[DFT-r2SCAN] P replacing W at the (211) twin in C11b-structured WSi2, one solute per 0.85 nm² of boundary area (remark: not checked against measurements; the solute relaxes over 1 Å off that site): segregation energy from a substitutional site in bulk WSi2 (negative if bound) (most stable site) = -2.57 eV